AlIn3P2Sb2 [Amm2], neutral P_Sb (next to 4 In), 32-atom supercell; HSE06; mean radial shift ⟨Δr⟩ of the defect's first neighbours (negative if inward): -0.184 Å; displacement d_max of the most displaced host atom: 0.188 Å
AlAgZr2 [P4/mmm], Tl_Al, substituted fraction x = 1/8; PBEsol; density of states within about 0.4 eV of the Fermi energy: 0.748 states/eV per atom
Mg3CuZn2CdSi2 [Amm2]; SG4; density of states within about 0.4 eV of the Fermi energy: 0.317 states/eV per atom
SnPb5S3Se3 [P3m1], As_S (site 2 of 3), with 16.7% arsenic; HSE06; computed highest occupied to lowest unoccupied eigenvalue gap: 0.000 eV
MoZr2HfC4 [P-1], N_C (next to 2 Hf, 1 Mo and 3 Zr), substituted fraction x = 1/16; HSE06; substitutional energy: -1.80 eV
Hf4Ca3SrSb8 [R-3m]; PBEsol; atomic volume: 27.4 Å³/atom
Co5Si [P4/mmm], (101) surface, 7.4 Å film; r2SCAN; E_vac − EF: 4.43 eV
Ti4Zr(001) [I4/m], 8.3 Å thick layer; MS-B86bl (remark: doubtful: it includes the strain energy of another functional's geometry); surface formation energy: 1.69 J/m²
Si2CSn [Fmm2]; PET-OMat-S (machine-learned potential); G_VRH: 50.45 GPa; modulus of elasticity (Hill average): 128.1 GPa; Poisson's ratio νH in the Hill approximation: 0.269; isotropic aggregate VP: 6.249 km s⁻¹; polycrystalline transverse sound velocity: 3.511 km s⁻¹; Debye temperature from elastic constants: 436.2 K
ZnCs2Cl5 [P4/mmm]; LDA; density of states within about 0.4 eV of the Fermi energy: 0.831 states/eV per atom
La3P2S(11-20) [P-3m1], 4.2 Å thick layer; TM; density of states within about 0.2 eV of the Fermi energy: 0.418 states/eV per atom
Sn2InSe4 [I-42d], neutral Sn_In, 28-atom cell, chemical potentials of the pure elements; HSE06 (remark: doubtful: it includes the strain energy of another functional's geometry); formation energy E_f: 1.05 eV
K4AuCuP2 [C2/m]; HSE06; atomic volume: 27.4 Å³/atom
Tl5F3Br2 [C2/m]; PBEsol; ΔHf: -1.32 eV per atom
Co2MnGe [Fm-3m], Cd_Mn, substituted fraction x = 1/8; r2SCAN; density of states within about 0.4 eV of the Fermi energy: 0.483 states/eV per atom; spin polarization near EF: 25.28 %; total spin magnetic moment of the cell: 36.19 μB; highest spin moment of any atom: 3.314 μB
Ga2Ta4N(100) [Pbam], 7.2 Å thick layer; HSE12s; computed energy gap: 0.00 eV
ZnCd3S4 [Cc]; r2SCAN; cell length a: 14.10 Å; length of lattice vector b: 8.143 Å; length of lattice vector c: 7.026 Å
Zr2HfSTe5 [Cm], 2D form, 2L; HSE06+D3(BJ); computed energy gap: 0.00 eV
La3RuTe [C2/m]; PBEsol; Debye temperature from elastic constants: 191.6 K
TiZr3S8 [R-3m], 2D form, 2L; r²SCAN+D3(BJ); ionization potential: 6.61 eV
Au2Ca5 [P-1], Sr_Ca (3-fold site), substituted fraction x = 1/20; PBEsol; substitutional energy: 0.14 eV
NiNb4As [P4/mcc]; MACE-MPA-0 (machine-learned potential); lowest q = 0 optical phonon frequency ν_opt (minus sign if imaginary): 97.68 cm^-1
Fe6Co2PdPtNi2 [Cm]; PET-OMat-S (machine-learned potential); G_VRH: 63.05 GPa; modulus of elasticity (Hill average): 166.1 GPa; highest Γ-point phonon frequency of the simulation cell: 273.5 cm^-1; mixing enthalpy with respect to Amm2 Fe3CoPtNi and Amm2 Fe3CoPdNi: -2.010 meV per atom; Poisson's ratio νH in the Hill approximation: 0.317; isotropic aggregate VP: 4.876 km s⁻¹
TlKSe2 [I4/mcm]; PET-MAD-S 1.6 (machine-learned potential); elastic stiffness c44: 9.42 GPa; Poisson's ratio νH in the Hill approximation: 0.259; isotropic aggregate VP: 2.557 km s⁻¹; polycrystalline transverse sound velocity: 1.459 km s⁻¹; Debye temperature from elastic constants: 156.1 K